DFT results

According to r2SCAN+U, monoclinic IrV3O9 (C2/c) has a K0 of 47 GPa. According to DFT-r2SCAN, tetragonal Ca2GaGe2 (P4/mbm) has an optical reflectivity R at 450 nm of 50 %, an optical reflectivity R at 550 nm of 50 %, an optical reflectivity R at 633 nm of 51 % and an optical reflectivity R at 650 nm of 51 %.